{"compound": "the reaction HCO* → CO* + H* on Ir(211)", "method": "rev-vdW-DF2", "remark": "the saddle is mainly another motion than the bond's breaking", "C-H separation at the saddle point for the dissociating bond [Å]": 1.15, "abs(ν_imag) at the TS, rigid slab [1/cm]": 172, "q_Bader(ads) at the TS [e]": -0.12, "ZPE correction to the forward barrier [eV]": -0.07}
{"compound": "reaction Ru(EtCp)(dmpd)* → Ru(cyclo[C(CH2CH3)CCHCHCH])(dmpd)* + H* on Ru(10-15)", "system": "dmpd: 2,4-dimethylpentadienyl", "method": "rev-vdW-DF2", "remark": "the barrier may be far too high, as the path may not begin at the reactant's lowest pose", "C-H separation at the saddle point for the dissociating bond [Å]": 1.58, "abs(ν_imag) at the TS, rigid slab [1/cm]": 698, "q_Bader(ads) at the TS [e]": -0.54, "ZPE correction to the forward barrier [eV]": -0.16}
{"compound": "reaction Mo(C6H6)* → Mo(cyclo[CCHCHCHCHCH])* + H* on Mo(321)", "method": "rev-vdW-DF2", "remark": "the barrier may be far too high, as the path may not begin at the reactant's lowest pose", "C-H separation at the saddle point for the dissociating bond [Å]": 1.56, "abs(ν_imag) at the TS, rigid slab [1/cm]": 1044, "q_Bader(ads) at the TS [e]": -0.42, "ZPE correction to the forward barrier [eV]": -0.07}
{"compound": "the reaction Pt(acac)2* → Pt(CH3C(O)CHC(CH2)O)(acac)* + H* on Si-terminated PtSi(011) (axes b < a < c)", "system": "acac: acetylacetonate", "method": "rev-vdW-DF2", "C-H separation at the saddle point for the dissociating bond [Å]": 1.59, "abs(ν_imag) at the TS, rigid slab [1/cm]": 1138, "q_Bader(ads) at the TS [e]": -0.64, "ZPE correction to the forward barrier [eV]": -0.17}
{"compound": "bond scission of adsorbed CCHCH2CCCH2CHC that gives CCHCH2CCCHCHC* and H* on rhodium (211)", "method": "rev-vdW-DF2", "C-H separation at the saddle point for the dissociating bond [Å]": 1.52, "abs(ν_imag) at the TS, rigid slab [1/cm]": 810, "q_Bader(ads) at the TS [e]": -1.03, "ZPE correction to the forward barrier [eV]": -0.13}
{"compound": "the reaction Ni(iPr-amd)2* → Ni(CH3CH(CH3)NC(CH2)NCH(CH3)CH3)(iPr-amd)* + H* on Ni/Si-terminated NiSi(111) precovered with 2.6 Si per nm²", "system": "1.54 nm² cell, iPr-amd: N,N'-diisopropylacetamidinate", "method": "rev-vdW-DF2", "C-H separation at the saddle point for the dissociating bond [Å]": 1.73, "abs(ν_imag) at the TS, rigid slab [1/cm]": 415, "q_Bader(ads) at the TS [e]": -1.04, "ZPE correction to the forward barrier [eV]": -0.17}